Calculated properties

Task: estimate the G0W0@ωB97X-D3(BJ)//ωB97X-D3(BJ) result for gaseous TiCpBr (name: bromo(cyclopentadienyl)titanium) (remark: not checked against measurements).
Answer: binding energy of occupied level 7, counted from the highest, with levels of like energy grouped 10.9 eV, binding energy of occupied level 8, counted from the highest, with levels of like energy grouped 13.7 eV, binding energy of occupied level 9, counted from the highest, with levels of like energy grouped 13.9 eV, binding energy of occupied level 10, counted from the highest, with levels of like energy grouped 14.3 eV, binding energy of occupied level 11, counted from the highest, with levels of like energy grouped 18.1 eV and binding energy of occupied level 12, counted from the highest, with levels of like energy grouped 18.6 eV

Task: estimate the G0W0@ωB97X-D3(BJ)//ωB97X-D3(BJ) result for gaseous Hf(CF3)(NMe2)3 (name: tris(dimethylamido)(trifluoromethyl)hafnium) (remark: not checked against measurements).
Answer: binding energy of occupied level 7, counted from the highest, with levels of like energy grouped 13.8 eV, binding energy of occupied level 8, counted from the highest, with levels of like energy grouped 14.1 eV, binding energy of occupied level 9, counted from the highest, with levels of like energy grouped 14.2 eV, binding energy of occupied level 10, counted from the highest, with levels of like energy grouped 15.3 eV, binding energy of occupied level 11, counted from the highest, with levels of like energy grouped 15.4 eV and binding energy of occupied level 12, counted from the highest, with levels of like energy grouped 15.6 eV

Q: What does G0W0@ωB97X-D3(BJ)//ωB97X-D3(BJ) give for gaseous AuMe3(PMe3) (name: trimethyl(trimethylphosphine)gold) (remark: not checked against measurements)?
A: The binding energy of occupied level 7, counted from the highest, with levels of like energy grouped is 12.6 eV, the binding energy of occupied level 8, counted from the highest, with levels of like energy grouped is 12.7 eV, the binding energy of occupied level 9, counted from the highest, with levels of like energy grouped is 13.1 eV, the binding energy of occupied level 10, counted from the highest, with levels of like energy grouped is 13.2 eV, the binding energy of occupied level 11, counted from the highest, with levels of like energy grouped is 14.0 eV and the binding energy of occupied level 12, counted from the highest, with levels of like energy grouped is 14.4 eV.

Task: estimate the G0W0@ωB97X-D3(BJ)//ωB97X-D3(BJ) result for gaseous MoCp2 (name: bis(cyclopentadienyl)molybdenum) (remark: not checked against measurements).
Answer: binding energy of occupied level 7, counted from the highest, with levels of like energy grouped 9.8 eV, binding energy of occupied level 8, counted from the highest, with levels of like energy grouped 12.2 eV, binding energy of occupied level 9, counted from the highest, with levels of like energy grouped 13.0 eV, binding energy of occupied level 10, counted from the highest, with levels of like energy grouped 13.5 eV, binding energy of occupied level 11, counted from the highest, with levels of like energy grouped 13.7 eV and binding energy of occupied level 12, counted from the highest, with levels of like energy grouped 17.4 eV

Task: estimate the G0W0@ωB97X-D3(BJ)//ωB97X-D3(BJ) result for gaseous CoBr2 (name: cobalt dibromide) (remark: not checked against measurements).
Answer: binding energy of occupied level 7, counted from the highest, with levels of like energy grouped 12.0 eV, binding energy of occupied level 8, counted from the highest, with levels of like energy grouped 12.1 eV, binding energy of occupied level 9, counted from the highest, with levels of like energy grouped 12.6 eV, binding energy of occupied level 10, counted from the highest, with levels of like energy grouped 13.9 eV, binding energy of occupied level 11, counted from the highest, with levels of like energy grouped 14.6 eV and binding energy of occupied level 12, counted from the highest, with levels of like energy grouped 15.1 eV

Task: estimate the G0W0@ωB97X-D3(BJ)//ωB97X-D3(BJ) result for gaseous PCl2 (name: phosphorus dichloride) (remark: not checked against measurements).
Answer: binding energy of occupied level 7, counted from the highest, with levels of like energy grouped 14.0 eV, binding energy of occupied level 8, counted from the highest, with levels of like energy grouped 15.1 eV, binding energy of occupied level 9, counted from the highest, with levels of like energy grouped 18.9 eV, binding energy of occupied level 10, counted from the highest, with levels of like energy grouped 19.8 eV, binding energy of occupied level 11, counted from the highest, with levels of like energy grouped 25.7 eV and binding energy of occupied level 12, counted from the highest, with levels of like energy grouped 27.0 eV

Task: estimate the G0W0@ωB97X-D3(BJ)//ωB97X-D3(BJ) result for gaseous FeCp(CO)2 (name: dicarbonyl(cyclopentadienyl)iron) (remark: not checked against measurements).
Answer: binding energy of occupied level 7, counted from the highest, with levels of like energy grouped 9.5 eV, binding energy of occupied level 8, counted from the highest, with levels of like energy grouped 9.6 eV, binding energy of occupied level 9, counted from the highest, with levels of like energy grouped 10.0 eV, binding energy of occupied level 10, counted from the highest, with levels of like energy grouped 13.2 eV, binding energy of occupied level 11, counted from the highest, with levels of like energy grouped 13.5 eV and binding energy of occupied level 12, counted from the highest, with levels of like energy grouped 13.9 eV

Task: estimate the G0W0@ωB97X-D3(BJ)//ωB97X-D3(BJ) result for gaseous SnBr2I (name: dibromoiodotin) (remark: not checked against measurements).
Answer: binding energy of occupied level 7, counted from the highest, with levels of like energy grouped 11.8 eV, binding energy of occupied level 8, counted from the highest, with levels of like energy grouped 12.1 eV, binding energy of occupied level 9, counted from the highest, with levels of like energy grouped 12.4 eV, binding energy of occupied level 10, counted from the highest, with levels of like energy grouped 12.5 eV, binding energy of occupied level 11, counted from the highest, with levels of like energy grouped 12.7 eV and binding energy of occupied level 12, counted from the highest, with levels of like energy grouped 15.7 eV

Task: estimate the G0W0@ωB97X-D3(BJ)//ωB97X-D3(BJ) result for gaseous TaCl5(CO) (name: carbonylpentachlorotantalum) (remark: not checked against measurements).
Answer: binding energy of occupied level 7, counted from the highest, with levels of like energy grouped 14.2 eV, binding energy of occupied level 8, counted from the highest, with levels of like energy grouped 14.6 eV, binding energy of occupied level 9, counted from the highest, with levels of like energy grouped 17.2 eV, binding energy of occupied level 10, counted from the highest, with levels of like energy grouped 18.2 eV, binding energy of occupied level 11, counted from the highest, with levels of like energy grouped 21.0 eV and binding energy of occupied level 12, counted from the highest, with levels of like energy grouped 24.8 eV

Q: What does G0W0@ωB97X-D3(BJ)//ωB97X-D3(BJ) give for gaseous NbOCl2 (name: dichlorooxoniobium) (remark: not checked against measurements)?
A: The binding energy of occupied level 7, counted from the highest, with levels of like energy grouped is 13.9 eV, the binding energy of occupied level 8, counted from the highest, with levels of like energy grouped is 13.9 eV, the binding energy of occupied level 9, counted from the highest, with levels of like energy grouped is 14.1 eV, the binding energy of occupied level 10, counted from the highest, with levels of like energy grouped is 14.3 eV, the binding energy of occupied level 11, counted from the highest, with levels of like energy grouped is 24.9 eV and the binding energy of occupied level 12, counted from the highest, with levels of like energy grouped is 27.9 eV.